{"compound": "CsBaSb", "space_group": "P4/nmm", "method": "r2SCAN", "E_f [eV/atom]": -0.98}